DFT results

a learned potential predicts that amorphous Ge40Te49.2Se10.8 has a mass density (ρ) of 5.196 g/cm3, a number density n of 31.18 atoms/nm³ and an average CN of 2.897. r2SCAN+rVV10 predicts that a-Si0.84Ba0.06Al0.05B0.05O0.27N1.08 (remark: a learned potential made the glass) has a mass density (ρ) of 3.144 g/cm3, a Young's modulus of 186 GPa, an average cation CN of 4.23, an average bond distance of 1.880 angstrom and an energy of formation of -1.43 eV/atom. r2SCAN+rVV10 gives amorphous 88TiO2–12PbO (mol%) (remark: a learned potential made the glass) a mass density (ρ) of 4.628 g/cm3, a Young's modulus of 95.1 GPa, an average cation CN of 5.66, an average bond distance of 2.029 angstrom and an energy of formation of -3.13 eV/atom. r2SCAN+rVV10 predicts that amorphous Zn42Ge29Ga16Hf13 oxide (remark: a learned potential made the glass) has a mass density (ρ) of 5.788 g/cm3, a Young's modulus of 103 GPa, an average cation CN of 4.67, an average bond distance of 1.938 angstrom and an energy of formation of -2.04 eV/atom.